DFT results

MoSTe (P6_3mc)
functional: optB88-vdW
GH: 32.05 GPa
E_Hill: 79.35 GPa
c11: 161.6 GPa
c12: 43.89 GPa
c13: 13.59 GPa

PbB2Se4 (I422)
functional: MACE-MPA-0 (machine-learned potential)
GH: 19.04 GPa
E_Hill: 49.53 GPa
c11: 55.15 GPa
c12: 39.56 GPa
c13: 19.70 GPa
c33: 110.3 GPa

BiN2F5 (Immm)
functional: rev-vdW-DF2
GH: 7.38 GPa
E_Hill: 18.93 GPa
Poisson's ratio (Voigt–Reuss–Hill average): 0.283

Kr (R-3m)
functional: PET-OMat-S+D3(BJ) (machine-learned potential)
GH: 1.01 GPa
E_Hill: 2.78 GPa
ΔE vs. FCC: 0.09 meV/atom
Poisson's ratio (Voigt–Reuss–Hill average): 0.384

Ruddlesden-Popper Sr2HfO4 (I4/mmm)
functional: DFT-PBEsol
GH: 76.07 GPa
E_Hill: 191.9 GPa
c11: 285.0 GPa
c12: 47.65 GPa
c13: 72.99 GPa

Fe2CoPt8 (C2/m)
functional: EAM (force field)
GH: 71.72 GPa
E_Hill: 197.2 GPa
Poisson's ratio (Voigt–Reuss–Hill average): 0.375
polycrystalline longitudinal sound velocity: 4.354 km s⁻¹
polycrystalline shear wave velocity: 1.947 km s⁻¹
θD from elastic constants: 272.6 K

PbBi2HfO6 (R3), on the lattice of CaBi2HfO6
functional: MACE-MPA-0 (machine-learned potential)
GH: 19.00 GPa
E_Hill: 53.43 GPa
c11: 179.9 GPa
c12: 157.2 GPa
c13: 77.34 GPa
c33: 72.32 GPa

HfTaGe (I4/mmm)
functional: MACE-MPA-0 (machine-learned potential)
GH: 60.15 GPa
E_Hill: 160.6 GPa
c11: 197.3 GPa
c12: 175.3 GPa
c13: 107.1 GPa
c33: 289.4 GPa

GeBi3O7 (C222_1)
functional: MACE-MPA-0 (machine-learned potential)
GH: 37.86 GPa
E_Hill: 102.5 GPa
Poisson's ratio (Voigt–Reuss–Hill average): 0.354
polycrystalline longitudinal sound velocity: 4.421 km s⁻¹
polycrystalline shear wave velocity: 2.101 km s⁻¹
θD from elastic constants: 290.0 K

MnPtCu2 (P4/mmm)
functional: PET-OMat-S (machine-learned potential)
GH: 61.79 GPa
E_Hill: 163.2 GPa
c11: 202.6 GPa
c12: 133.8 GPa
c13: 123.4 GPa
c33: 198.2 GPa

SrAuIn2Ge (I4mm)
functional: PET-OMAD-S (machine-learned potential)
GH: 23.47 GPa
E_Hill: 62.11 GPa
c11: 81.08 GPa
c12: 42.96 GPa
c13: 44.54 GPa
c33: 104.2 GPa

Fe3CoPt4 (P4/mmm)
functional: SevenNet-l3i5 (machine-learned potential)
GH: 75.96 GPa
E_Hill: 205.8 GPa
c11: 351.9 GPa
c12: 146.1 GPa
c13: 198.6 GPa
c33: 341.6 GPa

elemental phosphorus (P) (P2/m)
functional: BEEF-vdW
GH: 16.25 GPa
E_Hill: 39.65 GPa
Poisson's ratio (Voigt–Reuss–Hill average): 0.220
lab value: P (white, I-43m): shear modulus = 1.77 GPa, Young's modulus = 4.61 GPa, Poisson's ratio = 0.335

Sc4CGa2 (I4/mmm), on the lattice of Y4CGa2
functional: DFT-r2SCAN
GH: 18.12 GPa
E_Hill: 36.59 GPa
c11: 75.36 GPa
c12: -16.24 GPa
c13: 2.07 GPa
c33: 12.17 GPa

Pd7PbAs2 (I4/mmm)
functional: PET-OMat-S (machine-learned potential)
GH: 30.71 GPa
E_Hill: 85.24 GPa
Poisson's ratio (Voigt–Reuss–Hill average): 0.388
polycrystalline longitudinal sound velocity: 3.975 km s⁻¹
polycrystalline shear wave velocity: 1.702 km s⁻¹
θD from elastic constants: 221.6 K

ZnHg5S2Te4 (P3m1), on the lattice of CdHg5S2Te4
functional: DFT-PBEsol
GH: 15.65 GPa
E_Hill: 41.46 GPa
c11: 63.61 GPa
c12: 27.96 GPa
c13: 24.74 GPa
c33: 72.80 GPa